| compound | theory | remark | Hirshfeld charge on Rh in the product [e] |
|---|---|---|---|
| the gas-phase oxidative addition Rh(CH2CHCH2)(CO)2 + GeH4 → RhH(CH2CHCH2)(GeH3)(CO)2 | ωB97X-D3(BJ) | a species has a lower, rearranged form | 0.23 |